We ran r²SCAN on the (10-11) surface of V3Cr3Ga2 (space group R32) (ending in VCrGa over Cr) and found that its work function Φ is 4.46 eV. When the (114) facet of Ca3Ag4Ge4 (space group Immm) (Ag termination above Ge) is calculated with r²SCAN, the work function Φ is 3.80 eV. We ran r²SCAN on the (0001) facet of MgNi6Si6 (space group P6/mmm) (3 Ni termination above Si) and found that its work function Φ is 4.77 eV. When the (10-10) facet of Li2Pt (space group P6/mmm) (Li termination above Pt) is calculated with r²SCAN, the work function Φ is 2.70 eV. We ran r²SCAN on the (103) surface of NbAs (space group I41md) (ending in As over NbAs) and found that its work function Φ is 4.84 eV. We ran r²SCAN on the (010) facet of CaCu5Al7 (space group Imm2) (a half layer of Al termination above CaCuAl3) and found that its work function Φ is 4.02 eV. We ran r²SCAN on the (10-10) facet of LaPt3Al2 (space group P6/mmm) (LaPt termination above Al) and found that its work function Φ is 3.68 eV. We ran r²SCAN on the (100) surface of V5W3 (space group Cmmm) (ending in 4 V over VW3) and found that its work function Φ is 4.66 eV.